Within r²SCAN, In4AsP3 in I-42m is found to have a magnetic moment of 0.00 μB per atom.

CrBrCl2 in C2/m was studied in r²SCAN+rVV10 (remark: the magnetic order is undecided), where its magnetic moment equals 0.75 μB per atom.

Within r²SCAN, Pd4AuBi in C2/m is found to have a magnetic moment of 0.00 μB per atom.

Li4Ti9O20 in I41/a was studied in r²SCAN+U, where its magnetic moment equals 0.00 μB per atom.

Within r²SCAN+rVV10, KLi2(OH)3 in P21/m is found to have a magnetic moment of 0.00 μB per atom.

Within r²SCAN+rVV10, Bi10Se3 in R-3m is found to have a magnetic moment of 0.00 μB per atom.

Within HSE06, NiVO4 in C2/m is found to have a magnetic moment of 0.17 μB per atom.

Ni2Pd13 in P-1 was studied in r²SCAN, where its magnetic moment equals 0.45 μB per atom.

β-K2Te2 was studied in r²SCAN+rVV10, where its magnetic moment equals 0.00 μB per atom.

Within r²SCAN+U, SnV2O6 in C2/m is found to have a magnetic moment of 0.00 μB per atom.

monoclinic InVO4 in C2/m was studied in r²SCAN, where its magnetic moment equals 0.00 μB per atom.

Y2SeS2 in Pnma was studied in r²SCAN+rVV10, where its magnetic moment equals 0.00 μB per atom.

anti-Ruddlesden–Popper Ba4As2O in I4/mmm was studied in r²SCAN, where its magnetic moment equals 0.00 μB per atom.

K2P2S6 in Immm was studied in r²SCAN, where its magnetic moment equals 0.00 μB per atom.

Ag4(SO4)Te in P213 was studied in r²SCAN, where its magnetic moment equals 0.00 μB per atom.

Ca2Ni6P5 in I4/mmm was studied in r²SCAN, where its magnetic moment equals 0.00 μB per atom.